(B₂O₃)₀.₃₇(SiO₂)₀.₄₂₅(TiO₂)₀.₂₀₅ glass was studied in r2SCAN+rVV10 (remark: a learned potential made the glass), where its gravimetric density equals 2.281 g cm⁻³, its Young's modulus equals 41.1 GPa, its mean cation coordination number equals 3.58, its average distance between bonded atoms equals 1.548 Å and its formation energy equals -2.78 eV per atom.
Within r2SCAN+rVV10, (Bi₂O₃)₀.₃₈₄(ZrO₂)₀.₅₅₁(Nb₂O₅)₀.₀₆₅ glass (remark: a learned potential made the glass) is found to have a gravimetric density of 7.076 g cm⁻³, a Young's modulus of 70.1 GPa, a mean cation coordination number of 5.69, an average distance between bonded atoms of 2.201 Å and a formation energy of -2.44 eV per atom.
(SiO₂)₀.₇₇₉(B₂O₃)₀.₁₆₃(BaO)₀.₀₅₈ glass was studied in r2SCAN+rVV10 (remark: a learned potential made the glass), where its gravimetric density equals 2.336 g cm⁻³, its Young's modulus equals 51.1 GPa, its mean cation coordination number equals 3.87, its average distance between bonded atoms equals 1.683 Å and its formation energy equals -2.87 eV per atom.
Within r2SCAN+rVV10, (HfO₂)₀.₆₂(SiO₂)₀.₂₅(ZrO₂)₀.₁₃ glass (remark: a learned potential made the glass) is found to have a gravimetric density of 6.903 g cm⁻³, a Young's modulus of 120 GPa, a mean cation coordination number of 5.73, an average distance between bonded atoms of 2.022 Å and a formation energy of -3.49 eV per atom.
(HfO₂)₀.₇(TiO₂)₀.₂₃(SiO₂)₀.₀₇ glass was studied in r2SCAN+rVV10 (remark: a learned potential made the glass), where its gravimetric density equals 7.767 g cm⁻³, its Young's modulus equals 131 GPa, its mean cation coordination number equals 6.05, its average distance between bonded atoms equals 2.049 Å and its formation energy equals -3.57 eV per atom.
In₁₉Te₂₇Se₅₄ glass was studied in r2SCAN+rVV10 (remark: a learned potential made the glass), where its gravimetric density equals 5.388 g cm⁻³, its Young's modulus equals 24.5 GPa, its mean coordination equals 2.88, its average distance between bonded atoms equals 2.667 Å and its formation energy equals -0.215 eV per atom.
Within r2SCAN+rVV10, amorphous As26Ge22P14Se38 (remark: a learned potential made the glass) is found to have a gravimetric density of 4.292 g cm⁻³, a Young's modulus of 24.7 GPa, a mean coordination of 2.84, an average distance between bonded atoms of 2.403 Å and a formation energy of -0.0353 eV per atom.
Within r2SCAN+rVV10, (HfO₂)₀.₇₃₄(La₂O₃)₀.₁₅₈(Al₂O₃)₀.₁₀₈ glass (remark: a learned potential made the glass) is found to have a gravimetric density of 7.663 g cm⁻³, a Young's modulus of 114 GPa, a mean cation coordination number of 6.19, an average distance between bonded atoms of 2.188 Å and a formation energy of -3.67 eV per atom.
Si₁₆Sb₁₅Te₃₄.₅Se₃₄.₅ glass was studied in a learned potential, where its specific mass equals 4.561 g cm⁻³, its number density equals 29.21 atoms/nm³ and its mean coordination number ⟨r⟩ equals 2.601.
Within a learned potential, amorphous As33Ge27Se40 is found to have a specific mass of 4.477 g cm⁻³, a number density of 35.51 atoms/nm³ and a mean coordination number ⟨r⟩ of 2.89.
Within r2SCAN+rVV10, Ge₁₅As₄₀Te₄₅ glass (remark: a learned potential made the glass) is found to have a gravimetric density of 5.232 g cm⁻³, a Young's modulus of 23.8 GPa, a mean coordination of 2.72, an average distance between bonded atoms of 2.594 Å and a formation energy of 0.0911 eV per atom.
(HfO₂)₀.₈₀₇(Al₂O₃)₀.₀₉₁(Ta₂O₅)₀.₀₄₅(ZrO₂)₀.₀₅₇ glass was studied in r2SCAN+rVV10 (remark: a learned potential made the glass), where its gravimetric density equals 8.434 g cm⁻³, its Young's modulus equals 147 GPa, its mean cation coordination number equals 6.11, its average distance between bonded atoms equals 2.063 Å and its formation energy equals -3.59 eV per atom.
(ZnO)₀.₈₂(In₂O₃)₀.₀₉₃(SnO₂)₀.₀₈₇ glass was studied in r2SCAN+rVV10 (remark: a learned potential made the glass), where its gravimetric density equals 5.994 g cm⁻³, its Young's modulus equals 96.9 GPa, its mean cation coordination number equals 4.58, its average distance between bonded atoms equals 2.031 Å and its formation energy equals -1.61 eV per atom.
Within r2SCAN+rVV10, (ZnO)₀.₄₆₈(SnO₂)₀.₃₆₃(In₂O₃)₀.₁₀₅(Al₂O₃)₀.₀₆₄ glass (remark: a learned potential made the glass) is found to have a gravimetric density of 5.984 g cm⁻³, a Young's modulus of 109 GPa, a mean cation coordination number of 5.06, an average distance between bonded atoms of 2.034 Å and a formation energy of -1.86 eV per atom.
Within DFT (r2SCAN), non-crystalline Fe₇₈Si₉B₁₃ (remark: a learned potential made the glass) is found to have a gravimetric density of 7.126 g cm⁻³, a mean coordination of 12.3, an average distance between bonded atoms of 2.513 Å and a formation energy of -0.00869 eV per atom.
Within DFT (r2SCAN), amorphous Co58Si18B16Zr8 (remark: a learned potential made the glass) is found to have a gravimetric density of 7.384 g cm⁻³, a mean coordination of 11.7, an average distance between bonded atoms of 2.477 Å and a formation energy of -0.210 eV per atom.
Within r2SCAN+rVV10, amorphous La92Al8 oxide (remark: a learned potential made the glass) is found to have a gravimetric density of 6.026 g cm⁻³, a Young's modulus of 78.7 GPa, a mean cation coordination number of 6.11, an average distance between bonded atoms of 2.415 Å and a formation energy of -3.63 eV per atom.
(La₂O₃)₀.₄₅₅(SiO₂)₀.₂₉₉(HfO₂)₀.₂₀₉(Ta₂O₅)₀.₀₃₇ glass was studied in r2SCAN+rVV10 (remark: a learned potential made the glass), where its gravimetric density equals 6.205 g cm⁻³, its Young's modulus equals 89.2 GPa, its mean cation coordination number equals 6.22, its average distance between bonded atoms equals 2.304 Å and its formation energy equals -3.60 eV per atom.
Within r2SCAN+rVV10, Al₀.₅₇La₀.₂₂Hf₀.₂₁O₁.₁₆₇N₀.₂₉₂ glass (remark: a learned potential made the glass) is found to have a gravimetric density of 5.542 g cm⁻³, a Young's modulus of 130 GPa, a mean cation coordination number of 5.17, an average distance between bonded atoms of 2.091 Å and a formation energy of -3.02 eV per atom.
(Y₂O₃)₀.₃₀₇(SiO₂)₀.₅₁(ZrO₂)₀.₁₈₃ glass was studied in r2SCAN+rVV10 (remark: a learned potential made the glass), where its gravimetric density equals 4.209 g cm⁻³, its Young's modulus equals 99.1 GPa, its mean cation coordination number equals 5.51, its average distance between bonded atoms equals 2.087 Å and its formation energy equals -3.50 eV per atom.
(HfO₂)₀.₆₉₁(SiO₂)₀.₁₄₄(BaO)₀.₁₃₄(Al₂O₃)₀.₀₃₁ glass was studied in r2SCAN+rVV10 (remark: a learned potential made the glass), where its gravimetric density equals 7.403 g cm⁻³, its Young's modulus equals 109 GPa, its mean cation coordination number equals 6.00, its average distance between bonded atoms equals 2.166 Å and its formation energy equals -3.56 eV per atom.
non-crystalline Fe₃₈Co₃₆Nb₁₂B₁₄ was studied in DFT (r2SCAN) (remark: a learned potential made the glass), where its gravimetric density equals 8.070 g cm⁻³, its mean coordination equals 12.3, its average distance between bonded atoms equals 2.529 Å and its formation energy equals 0.0274 eV per atom.
non-crystalline Ti₇₀Ta₁₇Si₁₃ was studied in DFT (r2SCAN) (remark: a learned potential made the glass), where its gravimetric density equals 6.679 g cm⁻³, its mean coordination equals 12.1, its average distance between bonded atoms equals 2.871 Å and its formation energy equals -0.118 eV per atom.
Within r2SCAN+rVV10, (SnO₂)₀.₈₅₇(Al₂O₃)₀.₁₄₃ glass (remark: a learned potential made the glass) is found to have a gravimetric density of 5.999 g cm⁻³, a Young's modulus of 146 GPa, a mean cation coordination number of 5.65, an average distance between bonded atoms of 2.018 Å and a formation energy of -2.05 eV per atom.